DFT results

We ran PBEsol on Ba2FeNbO6 in P4/mmm (+2% biaxial strain in the (001) plane) and found that its net magnetic moment μ is 0.40 μB per atom.